We ran r²SCAN+D3(BJ) on neutral vanadium on the Zr site (4-fold site) in S4 Te2 V1 Zr2 (Cm) (27-atom cell) and found that its density of states within about 0.4 eV of the Fermi energy is 0.382 states/eV per atom, its spin polarisation near the Fermi level is 59.46 %, its total spin moment m<sub>s</sub> of the cell is 5.384 μB and its maximum spin magnetic moment on a single atom is 1.511 μB.
We ran HISS on Pt-site Au in Ag1 Pt2 (I4/mmm) (1 in 18) and found that its density of states within about 0.4 eV of the Fermi energy is 0.572 states/eV per atom.